[SevenNet-l3i5 (machine-learned potential)] Co2ZrSi2 (space group #139): V/N = 13.6 A^3/atom
[DFT-r2SCAN] half-Heusler TiPdSn (space group F-43m): V/N = 19.6 A^3/atom
[DFT (LDA)] ordered GeS0.5Se0.5 (space group #26): V/N = 20.3 A^3/atom
[GFN1-xTB (tight binding)] ordered In0.5Ga0.5N (space group #8): V/N = 14.9 A^3/atom